Simulation summary

crystal, space group, case, theory, result
GaAg2Sr, R-3m, "+1.6% [1-100] uniaxial strain, lateral dimensions fixed", HSE06, lowest optical phonon at the zone centre (negative if imaginary) 42.84 cm⁻¹
Au2ScHgSi2, P-6m2, (0001) in-plane biaxial strain of +1.5%, PET-OMAD-S (machine-learned potential), volume 18.1 Å³ per atom
Sb2CrO2Te3, I4/mmm, -, HISS, density of states within about 0.2 eV of the Fermi level 0.375 states/eV per atom; spin polarisation near the Fermi level -4.27 %; largest spin moment on one atom 3.653 μB
Mg2Si, P6_3/mmc, -, PBEsol, "resistivity times mean free path, ρλ (along c) 10.84 10⁻¹⁶ Ω m²"